Calculations on an In atom (bonded to 5 O; 3.73 Å from the defect) at interstitial H (charge +1; as a hydroxyl; nearest metals Zn at 2.4 Å, Zn at 2.5 Å, In at 2.6 Å, Zn at 2.6 Å and Zn at 3.0 Å) in In-Zn-O in the amorphous phase (In:Zn at. ratio 2:1) with HSE06 on r²SCAN geometries (remark: such values missed their lab check, which had only other elements; a learned potential made the glass) yield a C_Q (e²qQ/h) of ¹¹⁵In of 309 MHz. With HSE06 on r²SCAN geometries, we obtain for an In atom (bonded to 7 O; 2.75 Å from the defect) at interstitial H (charge -1; as a hydroxyl; nearest metals Ga at 2.3 Å, In at 2.4 Å, In at 2.5 Å, In at 2.7 Å and In at 2.8 Å) in In-Ga-O in the amorphous phase (In:Ga at. ratio 2:1) (remark: such values missed their lab check, which had only other elements; a learned potential made the glass; it may ionize in a larger cell; metals trap two of the electrons, and in HSE06 such forms are almost never as stable as charge +1) a C_Q (e²qQ/h) of ¹¹⁵In of -188 MHz.